First-principles data

crystal, space group, method, d ln M/d ln V, bulk modulus of elasticity [GPa]
Cr2GeTe6, "P-31m, #162", r²SCAN+rVV10, 0.76, 48.1